Crystal  Space group  System  Theory  Remark  Result
aluminum nitride  -  Ca_Al–S_N complex, ground-state configuration in each charge state  DFT-r2SCAN  not checked against measurements  relaxation volume of the defect with charge 0 24.1 Å3; slope of the defect formation energy versus biaxial strain in the (001) plane (tensile positive) for charge state 0 -581 meV/%; formation energy change per unit tensile strain under [100] uniaxial stress, defect charge 0 -207 meV/%
cubic OsAl  Pm-3m, no. 221  P_i diffusion, highest TS for 3D diffusion, P coordination: 3 Al + 6 Os, off-lattice host Al  DFT-r2SCAN  rough, from a coarse k-mesh  trace of the relaxation volume tensor 19.5 Å3
magnesia  -  Sc_Mg–Ti_Mg complex, ground-state configuration in each charge state  DFT-HSE06  not checked against measurements  relaxation volume of the defect with charge 0 8.3 Å3
monoclinic hafnium dioxide  P21/c, no. 14  C_O–Nb_Hf complex, ground-state configuration in each charge state  DD-r²SCAN  not checked against measurements  charge-state -1 relaxation volume, Fermi level pinned to the valence band edge 3.5 Å3; charge-state -1 relaxation volume, Fermi level pinned to the conduction band edge 2.3 Å3; strain derivative of the defect formation energy, dE_f/dε, for biaxial tension in the (001) plane, q = -1, E_F at the VBM -25 meV/%; strain coefficient of the formation energy for uniaxial stress along [100], tension positive, charge state q = -1, E_F = VBM -57 meV/%
zircon-type ZrSiO4  -  Hf_i center, most stable configuration on the diffusion path  DFT-PBEsol  not checked against measurements  charge-state +4 relaxation volume, Fermi level pinned to the valence band edge 17.3 Å3; charge-state +4 relaxation volume, Fermi level pinned to the conduction band edge 33.9 Å3
alpha-quartz SiO2  P3221  Sn on Si's site next to interstitial H, in its lowest form at each charge  DFT-HSE06  depends on the cell's size; not checked against measurements  charge-state -1 relaxation volume, Fermi level pinned to the valence band edge 47.1 Å3; charge-state -1 relaxation volume, Fermi level pinned to the conduction band edge 30.3 Å3; strain derivative of the defect formation energy, dE_f/dε, for biaxial tension in the (001) plane, q = -1, E_F at the VBM -161 meV/%; rate of change of the formation energy with uniaxial-stress tensile strain along [100], q = -1, Fermi energy at the valence band edge, lowest value over orientations -95 meV/%; formation energy change per unit tensile strain under [100] uniaxial stress, highest value over orientations, q = -1, E_F at the valence band maximum -45 meV/%
Ta  Im-3m  Br trapped at a vacancy, Br next to 11 Ta  DFT-r2SCAN  rough, from a coarse k-mesh  trace of the relaxation volume tensor 2.7 Å3
wurtzite GaN  P63mc  Be on Ga's site next to interstitial F, in its lowest form at each charge  DFT-r2SCAN  the pair may not be bound; not checked against measurements  charge-state -2 relaxation volume, Fermi level pinned to the valence band edge 5.5 Å3; charge-state -2 relaxation volume, Fermi level pinned to the conduction band edge -5.9 Å3; strain derivative of the defect formation energy, dE_f/dε, for biaxial tension in the (001) plane, q = -2, E_F at the VBM 81 meV/%; rate of change of the formation energy with uniaxial-stress tensile strain along [100], q = -2, Fermi energy at the valence band edge, lowest value over orientations 16 meV/%; formation energy change per unit tensile strain under [100] uniaxial stress, highest value over orientations, q = -2, E_F at the valence band maximum 33 meV/%
zinc-blende GaAs  F-43m  Cu on Ga's site next to Ga on As's site, in its lowest form at each charge  HSEsol  -  charge-state -1 relaxation volume, Fermi level pinned to the valence band edge -1.7 Å3; charge-state -1 relaxation volume, Fermi level pinned to the conduction band edge -19.3 Å3; lower bound over defect orientations of the formation energy change per unit tensile biaxial strain in the (001) plane, charge -1, Fermi level at VBM -16 meV/%; largest (most positive) strain derivative of the formation energy among defect orientations, (001) biaxial tension, charge state -1, Fermi level at the valence band maximum 22 meV/%; rate of change of the formation energy with uniaxial-stress tensile strain along [110], q = -1, Fermi energy at the valence band edge, lowest value over orientations -70 meV/%; formation energy change per unit tensile strain under [110] uniaxial stress, highest value over orientations, q = -1, E_F at the valence band maximum 54 meV/%
zinc(II) oxide  -  Ag_Zn–V_Zn complex, ground-state configuration in each charge state  HSEsol  not checked against measurements  charge-state -1 relaxation volume, Fermi level pinned to the valence band edge 1.4 Å3; charge-state -1 relaxation volume, Fermi level pinned to the conduction band edge -1.0 Å3; strain derivative of the defect formation energy, dE_f/dε, for biaxial tension in the (001) plane, q = -1, E_F at the VBM -21 meV/%; rate of change of the formation energy with uniaxial-stress tensile strain along [100], q = -1, Fermi energy at the valence band edge, lowest value over orientations -35 meV/%; formation energy change per unit tensile strain under [100] uniaxial stress, highest value over orientations, q = -1, E_F at the valence band maximum 9 meV/%
zinc-blende ZnS  F-43m  Ag on Zn's site next to Cl on S's site, in its lowest form at each charge  DFT-r2SCAN  not checked against measurements  relaxation volume of the defect with charge 0 12.3 Å3; slope of the defect formation energy versus biaxial strain in the (001) plane (tensile positive) for charge state 0 -49 meV/%; dE_f/dε for uniaxial stress ∥ [110] (ε > 0 in tension, q = 0, min. over orientations) -30 meV/%; strain derivative of the defect formation energy for uniaxial stress along [110] (tensile strain positive), charge state 0, maximum over defect orientations -20 meV/%
silicon  -  Bi_Si–C_Si complex, ground-state configuration in each charge state  DFT-r2SCAN  -  charge-state -1 relaxation volume, Fermi level pinned to the valence band edge -6.4 Å3; charge-state -1 relaxation volume, Fermi level pinned to the conduction band edge -3.6 Å3; strain derivative of the defect formation energy, dE_f/dε, for biaxial tension in the (001) plane, q = -1, E_F at the VBM 49 meV/%; rate of change of the formation energy with uniaxial-stress tensile strain along [110], q = -1, Fermi energy at the valence band edge, lowest value over orientations -38 meV/%; formation energy change per unit tensile strain under [110] uniaxial stress, highest value over orientations, q = -1, E_F at the valence band maximum 85 meV/%